compound  symmetry  case  method  remark  result
TaNbO5  Pm  -1% biaxial strain in the (010) plane  CHGNet 0.3.0 (machine-learned potential)  doubtful  energy difference ΔE with respect to the unstrained lattice 4.327 meV per atom; mean in-plane stress σ$_{∥}$ (positive = tensile) -5.236 GPa
W$_{3}$S$_{5}$Se  -  sheet, +2.25% uniaxial strain along the shortest lattice vector, other dimensions fixed  DFT-PBEsol  -  energy difference ΔE with respect to the unstrained lattice 6.195 meV per atom; in-plane uniaxial stress (+ tensile, − compressive) 3.099 N/m
HfPtSSe3  -  sheet, +3% biaxial strain in its plane  DFT-PBE  -  energy difference ΔE with respect to the unstrained lattice 16.64 meV per atom; mean in-plane 2D stress (positive = tensile) 2.195 N/m
Mg2CdZnO4  P3m1  +2% biaxial strain in the (11-20) plane, other dimensions held  WC  -  energy difference ΔE with respect to the unstrained lattice 8.399 meV per atom; mean in-plane stress σ$_{∥}$ (positive = tensile) 5.071 GPa
anatase-type ZrO$_{2}$  -  (001) plane strained biaxially by -1.5%  PET-OMat-S (machine-learned potential)  -  energy difference ΔE with respect to the unstrained lattice 5.287 meV per atom; mean in-plane stress σ$_{∥}$ (positive = tensile) -3.871 GPa
cubic SrTiO3  Pm-3m  -0.8% uniaxial strain along [111]  PBE+U  -  energy difference ΔE with respect to the unstrained lattice 0.738 meV per atom; σ$_{uniaxial}$ (tensile > 0) -2.372 GPa
In$_{2}$WO$_{6}$  P4$_{2}$/mnm, No. 136  (001) plane strained biaxially by +1%  DFT-PBE  -  energy difference ΔE with respect to the unstrained lattice 2.187 meV per atom; mean in-plane stress σ$_{∥}$ (positive = tensile) 2.709 GPa
ordered Sc$_{0.8}$Al$_{0.2}$N  R-3m, No. 166  sheared by +3.6% between the [11-20] and [0001] axes  MACE-MPA-0 (machine-learned potential)  -  energy difference ΔE with respect to the unstrained lattice 6.221 meV per atom; shear stress 5.076 GPa
HgO  P3$_{2}$21, No. 154  uniaxially strained by -0.75% along [1-100]  r2SCAN+D3(BJ)-ATM  -  energy difference ΔE with respect to the unstrained lattice 0.113 meV per atom; σ$_{uniaxial}$ (tensile > 0) -0.294 GPa
BaPbTi$_{2}$O$_{6}$  Pmm2, No. 25  (100) plane strained biaxially by +3%  MACE-MPA-0 (machine-learned potential)  -  energy difference ΔE with respect to the unstrained lattice 7.422 meV per atom; mean in-plane stress σ$_{∥}$ (positive = tensile) 2.622 GPa
ordered In$_{0.25}$Ga$_{0.75}$As  P-43m, No. 215  under biaxial strain of +2.4% in the (001) plane, other dimensions fixed  PET-OMAD-S+D3(BJ) (machine-learned potential)  -  energy difference ΔE with respect to the unstrained lattice 11.53 meV per atom; mean in-plane stress σ$_{∥}$ (positive = tensile) 3.110 GPa
Sr2HfSnO6  I4/m  -1.5% biaxial strain in the (001) plane, other dimensions held  DFT-PBEsol  -  energy difference ΔE with respect to the unstrained lattice 7.422 meV per atom; mean in-plane stress σ$_{∥}$ (positive = tensile) -5.773 GPa
Pb6SeTe5  P-3m1  -2% uniaxial strain along [11-20]  SevenNet-l3i5 (machine-learned potential)  -  energy difference ΔE with respect to the unstrained lattice 1.764 meV per atom; σ$_{uniaxial}$ (tensile > 0) -0.812 GPa
ordered Zr$_{0.5}$Ti$_{0.5}$SSe  -  sheet, uniaxially strained by +0.5% along a shortest lattice vector  DFT-PBEsol  -  energy difference ΔE with respect to the unstrained lattice 0.055 meV per atom; in-plane uniaxial stress (+ tensile, − compressive) 0.306 N/m
rutile SnO$_{2}$  P4$_{2}$/mnm, No. 136  (110) plane strained biaxially by -2%  r2SCAN+SOC  -  energy difference ΔE with respect to the unstrained lattice 17.65 meV per atom; mean in-plane stress σ$_{∥}$ (positive = tensile) -12.21 GPa
hcp Ag  P6$_{3}$/mmc, No. 194  (0001) plane strained biaxially by +3%  EAM (force field)  -  energy difference ΔE with respect to the unstrained lattice 16.15 meV per atom; mean in-plane stress σ$_{∥}$ (positive = tensile) 4.620 GPa